At the r2SCAN-D4/SMD//B3LYP-D4 level, the aqueous reaction HF + H16OSi10 (SMILES O[SiH]1[SiH]2[SiH2][SiH]3[SiH2][SiH]([SiH2]2)[SiH2][SiH]1[SiH2]3) → H15FOSi10 (SMILES O[Si]1(F)[SiH]2[SiH2][SiH]3[SiH2][SiH]([SiH2]2)[SiH2][SiH]1[SiH2]3) + H2 (undissociated molecules at 1 mol/L in pure water, no explicit solvent) (remark: checked against only a few measurements; the continuum hydrates HF too weakly) shows a Gibbs energy of reaction at 25 °C of -112.7 kJ/mol. According to r2SCAN+rVV10, a Si atom (in SiH; bonded to H, and to 3 Ir of the surface) of reacted SiH2 (split into SiH (on Ir) and H (on Ir)) on clean Ir(111) (coverage 0.98 per nm²) (remark: other products may be lower) has a bond length Si-H of 1.48 Å, a shortest bond length Si-Ir (to the surface) of 2.30 Å, a longest bond length Si-Ir (to the surface) of 2.36 Å and a height above the adsorbate-free surface's top heavy atom of 1.7 Å. At the r2SCAN-D4//PBE0-D3(BJ) level, the gas-phase reaction W(vtms)(CO)5 → W(vtms)(CO)4 + CO (vtms: vinyltrimethylsilane) (remark: this method missed its lab check) shows a bond dissociation enthalpy at 298 K of 147.8 kJ/mol. At the r2SCAN meta-GGA level, a Ga atom (bonded to 4 O; to 5 O without the defect; 2.41 Å from the defect) at interstitial H (charge -1; as a hydroxyl; nearest metals Zn at 2.4 Å, Ga at 2.4 Å, Zn at 2.5 Å, In at 2.7 Å and In at 2.8 Å) in a-InGaZnO4 (remark: not checked against measurements; a learned potential made the glass; metals trap two of the electrons, and in HSE06 such forms are almost never as stable as charge +1; without the cell's charged background, about 0.2 eV higher per unit of positive charge; with the core hole its sign may differ) shows an initial-state Ga 1s binding-energy shift (relative to its element's mean in the defect-free film) of -0.24 eV and an initial-state Ga 1s binding-energy shift (relative to the same atom without the defect) of -0.09 eV. According to r2SCAN+rVV10, Zr(MeCp)2Me(OMe) adsorbed on α-cristobalite SiO2(101) with 4.9 single silanols per nm² (coverage 0.61 per nm², intact) has a deformation energy of the surface of 0.22 eV, a deformation energy of the adsorbate of 0.12 eV, an interaction energy of the deformed adsorbate and surface of -1.47 eV and a nonlocal dispersion term of the adsorption energy of -0.56 eV. According to r2SCAN-D4//ωB97X-D3(BJ), the gas-phase ion-pair formation e⁻ + Zn(SMe)2 → Zn(SMe)⁺ + SMe⁻ + e⁻ (remark: not checked against measurements) has a thermochemical threshold energy at 0 K of 9.42 eV. According to ωB97M-V//ωB97X-D3(BJ), the reaction GeCl4(g) → GeCl3(g) + Cl(g) (remark: not checked against measurements) has a bond dissociation energy at 0 K of 3.77 eV. According to transition-state theory on optB88-vdW//r2SCAN+rVV10, the reaction PhPO3H2 → C6H6O3P* + H* (by C-H scission; PhPO3H2 = phenylphosphonic acid) on clean W(110) (1.13 nm² cell, gas at 10 Pa) (remark: r2SCAN+rVV10 missed its lab check on sticking probabilities; assumes that the H is carried off; with estimated vibrations) has a log10 of the net rate per site in s⁻¹, ignoring competing reactions (150 °C) of 2.9, a log10 of the net rate per site in s⁻¹, ignoring competing reactions (250 °C) of 4.2, a log10 of the net rate per site in s⁻¹, ignoring competing reactions (350 °C) of 4.2 and a log10 of the net rate per site in s⁻¹, ignoring competing reactions (450 °C) of 4.2. At the ωB97M-V//ωB97X-D3(BJ) level, the gas-phase dissociative ionization e⁻ + Y(OH) → Y + OH⁺ + 2 e⁻ (remark: not checked against measurements; an atom's spin-orbit lowering may be too small) shows a thermochemical threshold energy at 0 K of 18.55 eV. According to transition-state theory on r2SCAN+rVV10, the reaction RuO4 → RuO3* + O* at a full inhibitor layer of 1-hexyne (bound by BuCCH → C6H9* + ½ H2; 6.1 per nm²) on clean Cu(111) (1.48 nm² cell, gas at 10 Pa) (remark: not checked against measurements; each molecule is taken to wait as the bound ion; from a constrained structure, not a true saddle; the adsorbed precursor is ionized, so this holds only at about one per cell; the inhibitors move aside, over an unknown barrier; the rate leaves out the wait in a deeper state, so may be far too fast; the top may be a constrained point on the way into the layer; with estimated vibrations) has a log10 of the net rate per site in s⁻¹, ignoring competing reactions (150 °C) of -1.0, a log10 of the net rate per site in s⁻¹, ignoring competing reactions (250 °C) of -0.2 and a log10 of the net rate per site in s⁻¹, ignoring competing reactions (350 °C) of 0.0. At the GGA-PBEsol level, Al3Sc(111) / TaN(0001) (WC type, N-terminated) coincidence interface containing interstitial B (one solute atom per 0.87 nm², matched at 1:4 surface cells, rotated by 0°, TaN strained by -1.6% and -1.6%) (remark: the same calculation in r2SCAN missed its lab check; an idealized interface, with no sites tried inside the TaN; the conductor would break within itself first; the fracture surfaces are metastable) shows a Rice-Wang change in the work of separation per solute atom (negative if embrittling) (solute on the TaN fracture surface) of -3.70 eV. According to RPBE on rescaled r2SCAN geometries, an unsupported (100) film with a thickness of 0.66 nm, made of CoSi [P213, cubic] (12 atomic layers, both faces Co/Si-terminated and cut 0.87 Å above the next Co/Si layer, with 5.2 F atoms/nm² adsorbed in an ordered layer on the top face, 300 K, current along the less conductive in-plane <100> axis) (remark: not checked against measurements; functionals differ widely on its moments; for the clean film: very sensitive to the Fermi level) has a ratio to the clean film's ballistic conductance (along the same crystal direction) of 0.839.